Computed values

| Compound | Symmetry | System | Theory | ε(2+/-) − Ev [eV] | Ec − ε(2+/-) [eV] | ε(-/2-) − Ev [eV] | Ec − ε(-/2-) [eV] |
|---|---|---|---|---|---|---|---|
| BaHgSe2 | Pmc21 | Hg vacancy defect, site multiplicity 2, Wyckoff letter b, coordinates 0.5, 0.14, 0.51 | r2SCAN+rVV10 with HSE06 band edges | 0.53 | 1.04 | 0.77 | 0.79 |